Calculated properties

Calculations on a neutral Tl-on-Ta antisite in Fr2TlTaO4 (Imm2) (32-atom cell) with TASK yield a net spin moment of the cell of 2 μB and a largest spin moment on one atom of 0.457 μB.
With r²SCAN+rVV10, we obtain for a neutral Se vacancy (next to 4 Ca) in BaCa2ZnSe4 (Cmcm) (32-atom cell) (remark: doubtful: the moment doesn't fit the electron count, so bands are partly filled on this k-mesh) a net spin moment of the cell of 0.889 μB and a largest spin moment on one atom of 0.032 μB.